At the PBEsol level, rhombohedral AgRhS2 in R3m, no. 160 shows a bulk modulus K of 108 GPa.

According to PBEsol, orthorhombic I3InNa2 in Immm, no. 71 has a bulk modulus K of 17 GPa.

According to PBEsol, rhombohedral ordered Mg0.2Cd0.8Se0.6Te0.4 in R3m, no. 160 has a bulk modulus K of 45 GPa.

According to PET-MAD-S 1.6 (machine-learned potential), monoclinic Ba2Li2S5Zr in C2/m, no. 12 has a bulk modulus K of 45 GPa.

At the PBEsol level, orthorhombic BaHgSb2Sr in Cmc21, no. 36 shows a bulk modulus K of 34 GPa.

At the PBEsol level, cubic AgMg2Y in F-43m, no. 216 shows a bulk modulus K of 56 GPa.

At the SevenNet-l3i5 (machine-learned potential) level, rhombohedral BBrCd2ClO3Rb in R3, no. 146 shows a bulk modulus K of 20 GPa.

At the PBEsol level, Zn4Te3Se in Cm shows a bulk modulus K of 27 GPa.

According to HSE06, TlAl3P4 in P3m1 has a bulk modulus K of 81 GPa.

According to PBEsol, cubic TeTi3 in Pm-3n, no. 223 has a bulk modulus K of 129 GPa.

At the HSE06 level, tetragonal Cu3MoTi4 in P4mm, no. 99 shows a bulk modulus K of 144 GPa.

At the Stillinger-Weber (force field) level, rhombohedral ordered Cd0.4Hg0.4Zn0.2S in R3m, no. 160 shows a bulk modulus K of 72 GPa.

At the PET-MAD-S 1.6 (machine-learned potential) level, trigonal Sn2TaTi3 in P-3m1, no. 164 shows a bulk modulus K of 132 GPa.

According to MACE-MPA-0 (machine-learned potential), Sc2SnGeO7 in Cm has a bulk modulus K of 117 GPa.

At the PBEsol level, orthorhombic Pt5Ru in Cmmm, no. 65 shows a bulk modulus K of 296 GPa.

At the PET-OMat-S (machine-learned potential) level, monoclinic BiLaNa2S3Te in Pm, no. 6 shows a bulk modulus K of 34 GPa.